Computed values

## monoclinic Sc₃HF₂Br₃I₃ [Cm, no. 8]
vdW-DF2 results
mixing energy relative to ScHBrI and ScFBrI in the R3m structure: -3.931 meV atom⁻¹